DFT results

Calculations on PdICl (R-3) with r2SCAN+rVV10 yield a heat of formation of -0.5 eV per atom.
Calculations on Ta2NiB2 (P4/mbm, #127) with DFT-PBE yield a heat of formation of -0.6 eV per atom.
Calculations on Hf3WOs4 (I4/mmm) with DFT-r2SCAN yield a heat of formation of -0.4 eV per atom.
With DFT-r2SCAN, we obtain for BaCa(CO3)F2 (P63/mmc, #194) a heat of formation of -3.1 eV per atom.
Calculations on Sc2CI (P63/mmc, #194) with DFT-r2SCAN yield a heat of formation of -0.9 eV per atom.
Calculations on Ni4Nb2O9 (Pbcn, #60) with r2SCAN+U yield a heat of formation of -2.1 eV per atom.
With r2SCAN+D3, we obtain for NbNBr (Pmmn) a heat of formation of -1.1 eV per atom.
With r2SCAN+rVV10, we obtain for GdBiO4 (I41/a, #88) a heat of formation of -2.2 eV per atom.
Calculations on magnesium sulfide (P63mc, #186) with r2SCANh yield a heat of formation of -1.7 eV per atom. In the lab, MgS (Fm-3m) shows a formation enthalpy of -334 kJ/mol (293 K).
With r2SCAN+D4, we obtain for C2N2S2ClF3 (P-1) a heat of formation of -0.6 eV per atom.
With r2SCAN+D4, we obtain for molybdenum tribromide (Pmmn, #59) a heat of formation of -0.8 eV per atom. In the lab, MoBr3 (phase not stated) shows a formation enthalpy of -284 kJ/mol (298 K).
Calculations on cobalt oxyhydroxide (Pnnm, #58) with DFT-PBEsol yield a heat of formation of -1.1 eV per atom.
With HSE06+D3, we obtain for tetragonal stannous fluoride a heat of formation of -2.3 eV per atom. Experimentally, SnF2 (C2/c) has a formation enthalpy of -648.5 kJ/mol (298.15 K).
With DFT-r2SCAN, we obtain for CdFeInS4 (P3m1, #156) a heat of formation of -0.6 eV per atom.
With DFT-r2SCAN, we obtain for RbLiMgI4 (I222, #23) a heat of formation of -1.4 eV per atom.
Calculations on hexagonal InGaO3 with DFT-HSE06 yield a heat of formation of -1.8 eV per atom.
With DFT-HSE06, we obtain for CsMgSF (Cmcm) a heat of formation of -2.2 eV per atom.
With r2SCAN+U, we obtain for KU2O6 (P4/nmm, #129) a heat of formation of -3.2 eV per atom.
Calculations on SbBrF2 (P21/c, #14) with r2SCAN+D4 yield a heat of formation of -1.9 eV per atom.
Calculations on geikielite (magnesium titanate) (R-3, #148) with DFT-r2SCAN yield a heat of formation of -3.2 eV per atom. Experimentally, it has a formation enthalpy of -1572.6 kJ/mol (298.15 K, solution calorimetry).
With DFT-r2SCAN, we obtain for CuNiRh2Te2 (P-4m2, #115) a heat of formation of 0.0 eV per atom.
Calculations on Li3Mn2Sn2S8 (P2, #3) with DFT-r2SCAN yield a heat of formation of -0.9 eV per atom.
Calculations on LiV2O4 (Imma, #74) with r2SCAN+U yield a heat of formation of -2.5 eV per atom.
Calculations on Rb2NaSc(BO3)2 (P-3m1, #164) with DFT-r2SCAN yield a heat of formation of -2.6 eV per atom.
Calculations on HfFe2Pd5 (P4/mmm, #123) with DFT-r2SCAN yield a heat of formation of -0.5 eV per atom.
Calculations on Ho5O5BrCl4 (P4/ncc) with r2SCAN+rVV10 yield a heat of formation of -3.5 eV per atom.
Calculations on Ag2UTcO6 (R-3) with DFT-r2SCAN yield a heat of formation of -1.8 eV per atom.
With DFT-PBE, we obtain for MnPtAu (Imm2, #44) a heat of formation of -0.2 eV per atom.
With r2SCAN+rVV10, we obtain for Cs2CrTiN4 (F-43m, #216) a heat of formation of -0.9 eV per atom.
Calculations on ScZrNi (Fmmm, #69) with DFT-r2SCAN yield a heat of formation of -0.3 eV per atom.
With r2SCAN+rVV10, we obtain for Y3SbSe6 (P21/m, #11) a heat of formation of -1.6 eV per atom.
With r2SCAN+rVV10, we obtain for LaSeBr (P21/c, #14) a heat of formation of -2.3 eV per atom.